Computed values

PET-OMat-S (machine-learned potential) predicts that In3PAs2 (Cm) has an energy measured from that of the Pm ordering with an unlike-pair fraction of 44% of 1.938 meV per atom.